Calculated properties

monoclinic gallium oxide, Cr(Ga) defect, charge 0, spin 3/2, on the Ga site with 6 O at a mean 2.00 Å, about Cs symmetry, nucleus: Ga with 4 O at 1.83 to 1.87 Å, 3.35 Å from the atom with the most spin, mean of 2 alike | r2SCAN on HSE06 geometries (remark: the isotropic part lacks core polarization; in a test radical the isotropic part was over 25% off the all-electron value) | isotropic hf interaction constant a of ⁶⁹Ga: 14.7 MHz | axial hyperfine coupling constant b of ⁶⁹Ga (with A∥ = a + 2b): 0.82 MHz
gallium nitride, Mn(Ga) defect, charge +2, spin 1, about C3v symmetry, nucleus: Ga with 4 N at 1.94 to 1.96 Å, 5.53 Å from the atom with the most spin, mean of 6 alike | r2SCAN on HSE06 geometries (remark: the isotropic part lacks core polarization; in a test radical the isotropic part was over 25% off the all-electron value) | isotropic hf interaction constant a of ⁶⁹Ga: 0.91 MHz | axial hyperfine coupling constant b of ⁶⁹Ga (with A∥ = a + 2b): 0.16 MHz
IGZO [P2/m, No. 10], Mn(Ga) defect, Ga and Zn ordered in rows, charge +2, spin 1, about Cs symmetry, nucleus: Ga with 5 O at 1.85 to 2.09 Å, 3.35 Å from the atom with the most spin, mean of 2 alike | DD-PBE0 on HSE06 geometries (remark: the isotropic part lacks core polarization) | isotropic hf interaction constant a of ⁶⁹Ga: 12.8 MHz | axial hyperfine coupling constant b of ⁶⁹Ga (with A∥ = a + 2b): 0.54 MHz
gallium arsenide, As(Ga) defect, charge +1, spin 1/2, about Td symmetry, nucleus: Ga with 4 As at 2.45 to 2.46 Å, 6.13 Å from the atom with the most spin, mean of 12 alike | HSE (remark: the isotropic part lacks core polarization) | isotropic hf interaction constant a of ⁶⁹Ga: 20.4 MHz | axial hyperfine coupling constant b of ⁶⁹Ga (with A∥ = a + 2b): 1.02 MHz